First-principles data

r²SCAN predicts that As2 Eu1 Ni2 (I4/mmm) has a Eu RMS displacement per axis at 298 K of 0.082 angstrom, a Ni RMS displacement per axis at 298 K of 0.114 angstrom and an As RMS displacement per axis at 298 K of 0.095 angstrom.